Computed values

Calculations on the reaction O-H* + O-SiMe2Cl* → (O)2SiMe2* + HCl (later ligand exchange; following O-H* + SiMe2Cl2 → O-SiMe2Cl* + HCl; the grafted Si is bonded to one O of the surface) on amorphous SiO$_{2}$ with 4.1 OH/nm² (in-plane supercell area 1.45 nm²) with r2SCAN+rVV10 (remark: one patch of a glass that a learned potential made) yield a Bader charge of the reacting Si atom at the transition state of 3.01 e and a Bader charge of the reacting Cl atom at the transition state of -0.77 e.